{"compound": "CuGaSeTe", "space_group": "Cc", "method": "PET-OMAD-S (machine-learned potential)", "remark": "without LO-TO splitting", "top zone-centre optical mode [cm⁻¹]": 228}
{"compound": "LiAgI₂O₆", "space_group": "P3", "method": "DFT (PBE)", "remark": "doubtful: the cell and its end members may not have kept one structure", "enthalpy of mixing ΔH_mix from the P63 end members LiIO₃ and AgIO₃ [meV/atom]": 20.12}